Simulation summary

Task: estimate the PBEsol ΔSCF on r²SCAN+rVV10 geometries result for a surface Ru atom (bonded to 9 Ru, and to I of the adsorbate; level with the adsorbate-free surface's top heavy atom; one of 8 alike) beside intact adsorbed HfI4 on uncovered (0001) face of ruthenium (coverage 0.99 per nm²) (remark: its lab check passed, but had no case like this; partly dissociated, with a bond stretched by over 18%).
Answer: Ru 3d5/2 binding energy (referenced to the Fermi level, calibrated to one measured line) 279.69 eV and Ru 3d5/2 core-level shift with respect to the substrate line -0.30 eV